| crystal | symmetry | system | theory | result |
|---|---|---|---|---|
| Fe2Co3Ni2 | I4mm | +2.4% uniaxial strain along [110] | DFT (PBE) | density of states within about 0.2 eV of the Fermi level 0.983 states/eV per atom; spin polarisation near the Fermi level -60.93 %; largest spin moment on one atom 2.547 μB; energy relative to the unstrained cell 1.796 meV/atom; uniaxial stress, positive in tension 2.157 GPa |
| Mn2O3Sr | Cmmm, #65 | - | DFT (PBEsol) | energy of formation -1.86 eV/atom |
| HgMnSSe | Cm, #8 | biaxially strained by +3% in the (001) plane | DFT (PBEsol) | net moment 0.00 μB/atom |
| CGe4Si7 | Cm, #8 | - | DFT (r2SCAN) | density of states within about 0.4 eV of the Fermi level 0.074 states/eV per atom; shear modulus (Hill average) 66.40 GPa; Young's modulus (Hill average) 161.4 GPa; Poisson's ratio (Hill average) 0.216; Vickers hardness (empirical estimate) 10.03 GPa; longitudinal speed of sound in a polycrystal 7.109 km/s |
| Fe2Co3Ni3 | P4mm | +1.5% biaxial strain in the (110) plane | DFT (PBEsol) | volume 10.8 Å³/atom |
| Ge6SeTe5 | Cm, #8 | biaxially strained by -1% in the (001) plane | DFT (LDA) | volume 25.1 Å³/atom |
| GeMgO6Y2 | P4/mmm, #123 | - | DFT (PBEsol) | hole mass (harmonic mean over directions) 0.862 m_e |
| CHfNZr | R3m, #160 | biaxially strained by +1.5% in the (0001) plane | DFT (PBEsol) | strain normal to the (0001) plane -0.934 % |
| CGeSiSn | P3m1, #156 | - | DFT (PBE) | density of states within about 0.4 eV of the Fermi level 0.295 states/eV per atom |
| Al3Ga2In2P7 | I-4m2, #119 | uniaxial strain ε = -1% along [001] | DFT (PBEsol) | mean transverse strain 0.345 % |
| Co2GeNi2Si3 | Pm, #6 | biaxially strained by +3% in the (001) plane | SevenNet-0 (machine-learned potential) | volume 12.5 Å³/atom |
| cubic perovskite Br3CsPb | - | uniaxial strain ε = +1% along [110] | DFT (PBE) | energy relative to the unstrained cell 0.188 meV/atom; uniaxial stress, positive in tension 0.145 GPa |